DFT results

SiHCl3/Mo5Si3(110) (Si-terminated) by rev-vdW-DF2 => shortest H–Mo bond length between adsorbate and surface 2.15 angstrom, r(Cl–Si) within the adsorbate 2.04 angstrom, r(Si–H) within the adsorbate 1.50 angstrom
H2 adsorbed on Mo(110) already carrying 5.3 Cl adatoms per square nanometre, 1.12 nm² cell by rev-vdW-DF2 => shortest H–Mo bond length between adsorbate and surface 1.93 angstrom, internal H-H bond length of the adsorbate 0.84 angstrom
atomic H adsorbed on bare β-Mo2N(001), coverage 0.69 per nm² by rev-vdW-DF2 (remark: the surface is metastable, as it has a lower form) => shortest bond from adsorbate H to surface Mo 2.12 angstrom
H* on Cl-precovered, Si-terminated tetragonal MoSi2(112) (4.8 Cl/nm²), 1.24 nm² cell by rev-vdW-DF2 => shortest H–Mo bond length between adsorbate and surface 1.76 angstrom, shortest H–Si bond length between adsorbate and surface 1.86 angstrom